First-principles data

Task: estimate the r2SCAN result for In₂AlP₃ (Imm2).
Answer: atomic volume 23.8 Å³ per atom

Q: What does r2SCAN give for CaIr₃B₂ (P6/mmm)?
A: The energy released on N₂ uptake is 3.18 eV per molecule and the relative mass taken up as N₂ in the first step is 4.4 %.

Q: What does r2SCAN give for CdGaAlTe₄ (I-4)?
A: The modulus of elasticity in shear is 18 GPa and the Young's modulus (Y) is 44 GPa.

Task: estimate the r2SCAN+rVV10 result for InAsTe (Pnma).
Answer: formation energy -0.24 eV/atom